Computed values

cubic GaP was studied in HSE06@PBE, where its calculated smallest direct gap equals 2.789 eV. As measured, it has a smallest direct gap of 2.9 eV (0 K).
Within PBE0, ZnCl₂ in R3̄m is found to have a calculated smallest direct gap of 6.564 eV.